According to r2SCAN+rVV10, Ca3TeO6 (calcium orthotellurate) (Pna2_1, orthorhombic) (spin-unpolarized) has a formation energy of -2.64 eV/atom.

According to r2SCAN, ordered V3Ni2Ge0.25Si0.75 (R-3m, rhombohedral) has a formation energy of -0.32 eV/atom.

At the r2SCAN level, In8W7Se14S8 (R3) shows a formation energy of -0.72 eV/atom.

At the r2SCAN+rVV10 level, SrCaGe (Pnma, orthorhombic) shows a formation energy of -0.74 eV/atom.

At the r2SCAN+rVV10 level, ordered BeGe0.5Si0.5As2 (Pc, monoclinic) shows a formation energy of -0.26 eV/atom.

At the r2SCAN+rVV10 level, AsSe2 (P2_1/c, monoclinic) shows a formation energy of -0.10 eV/atom.

At the r2SCAN level, FeTa35N18 (Cm) shows a formation energy of -1.00 eV/atom.

At the r2SCAN level, BaIn2O4 (Fd-3m) shows a formation energy of -2.10 eV/atom.

According to optB86b-vdW, Cs2AgSeCl (Cmc2_1, orthorhombic) has a formation energy of -1.25 eV/atom.

At the r2SCAN level, AgInSnSe2S2 (Imma, orthorhombic) shows a formation energy of -0.53 eV/atom.

At the r2SCAN level, Nb2VSe4 (P21/m) shows a formation energy of -1.02 eV/atom.

At the r2SCAN level, Co2Ni8Ge (C2/m, monoclinic) shows a formation energy of -0.06 eV/atom.

At the HSE06 level, GaRhO3 (C2/m, monoclinic) shows a formation energy of -1.43 eV/atom.

According to r2SCAN, TiWO5 (Cc, monoclinic) has a formation energy of -2.65 eV/atom.

At the r2SCAN level, Li7Zr4N7 (P3m1, trigonal) shows a formation energy of -1.21 eV/atom.

According to r2SCAN, Ta5B2C4 (Immm, orthorhombic) has a formation energy of -0.32 eV/atom.